Calculated properties

Formula & Symmetry & System & Method & Remark & Result & experiment \\
\hline
GeSi3 & P-4m2 & at a pressure of 1.5 GPa & PET-MAD-S 1.6 (machine-learned potential) & - & average lattice thermal conductivity at 300 K 88.91 W/(m K); lattice thermal conductivity κ_⊥ (normal to c) at 300 K 94.89 W/(m K); κ_L along the c axis at 300 K 76.95 W/(m K); orientation-averaged phonon thermal conductivity at 300 K for isotopically pure material 99.29 W/(m K) & Si0.75Ge0.25 (alloy, amorphous): thermal conductivity = 0.76 W/(m K) (298 K, sputtered film, out-of-plane), thermal conductivity = 0.76 W/(m K) (298 K, cross-plane, sputtered film) \\
Ga3P2As & C2/m & - & r²SCAN-L & - & theoretical direct gap E_g,dir 1.204 eV & - \\
FePd2Cu & P4/mmm & +0.75% axial strain in the [001] direction & DFT (r2SCAN) & - & cell parameter a 2.756 angstrom; cell parameter along the c axis 7.123 angstrom; volumetric mass density 10.20 g/cm³; average nearest-neighbour interatomic distance 2.638 angstrom; minimum first-shell distance around Cu 2.636 angstrom; distance from copper to the furthest atom in its first coordination sphere 2.756 angstrom & - \\
EuOH & R-3m & -4.5% biaxial strain in the (0001) plane, other dimensions held & DFT (r2SCAN) & - & magnetic moment 2.00 Bohr magnetons per atom & - \\
Ca2PdZn2 & Immm & - & DFT-PBEsol & - & average volume per atom 21.2 Å^3/atom & - \\
Au & Im-3m & - & HSE12s & doubtful: it includes the strain energy of another functional's geometry & structural energy difference ΔE relative to the fcc phase 33.13 meV per atom & - \\
CaMgPt2O6 & R3 & - & DFT (r2SCAN) & - & lowest ω_opt(Γ) (< 0 if imaginary) 173.4 cm-1; mean electronic dielectric constant ε_∞ 9.221; polarization-averaged long-wavelength refractive index 3.037 & - \\
rock-salt SrO & Fm-3m & +3.6% shear strain between [001] and [110] & HSE06+BSE & - & BSE refractive index at 589 nm 2.084 & unstrained SrO (rock-salt, Fm-3m): refractive index = 1.88 (at 535 nm) \\
Na2ZnSnSeTe3 & Cm & - & MACE-MPA-0 (machine-learned potential) & - & lowest ω_opt(Γ) (< 0 if imaginary) 36.72 cm-1 & - \\
Y6AlSn & P4/mmm & - & DFT-PBEsol & - & electron-phonon resistivity at 300 K 60.3 μΩ-cm & - \\
In4PAsSb2 & I-4 & - & M06-SX & - & theoretical VBM–CBM gap 0.56 eV & - \\
Pb2Se3S & Fmm2 & - & RPA@r²SCAN & doubtful: the cell and its end members may not have kept one structure & PbSe2–PbS2 mixing energy (I4/mcm endmembers as reference) 6.545 meV per atom & - \\